Task: estimate the r²SCAN+SOC result for BiBa$_{2}$SbO$_{6}$ (space group Fm$\bar{3}$m).
Answer: r2SCAN band gap with spin-orbit coupling 1.94 eV